First-principles data

formula	symmetry	theory	magnetization M [μB/atom]
Y3Pd2Pt4In3	P-3m1, trigonal	PBEsol	0.00
K2CdP2O7	C2/c, monoclinic	r2SCAN	0.00